{"formula": "W2Co3Ni3", "sg": "R32, no. 155", "xc": "PBEsol", "bulk elastic modulus [GPa]": 284}